* Ra₂CdOsO₆ (Fm3̄m, no. 225): r2SCAN calculated band gap with spin-orbit coupling 0.00 eV
* Ti3NbIr2 (Cmmm): r2SCAN calculated band gap with spin-orbit coupling 0.00 eV
* YbY₂Te₃ (P3̄m1, no. 164): HSE06 calculated band gap with spin-orbit coupling 0.00 eV
* TlCr₂SnO₈ (C2/m, no. 12): r2SCAN+U calculated band gap with spin-orbit coupling 0.00 eV
* HgAsP (Cm, no. 8): HSE06 calculated band gap with spin-orbit coupling 0.00 eV
* HfCo4P2 (P42/mnm): r2SCAN calculated band gap with spin-orbit coupling 0.00 eV
* SrMg5Sn3 (Cmcm): HSE06 calculated band gap with spin-orbit coupling 0.00 eV
* Ca₂GaBiAs (P2₁/m, no. 11): HSE06 calculated band gap with spin-orbit coupling 0.00 eV
* KLuCu₂Sb₂ (P3̄m1, no. 164): HSE06 calculated band gap with spin-orbit coupling 0.00 eV
* AgCrIrO₆ (P3̄1c, no. 163): r2SCAN calculated band gap with spin-orbit coupling 0.00 eV
* MgWFe₄ (F4̄3m, no. 216): r2SCAN calculated band gap with spin-orbit coupling 0.00 eV
* HfZrZn₂Ga (Amm2, no. 38): r2SCAN calculated band gap with spin-orbit coupling 0.00 eV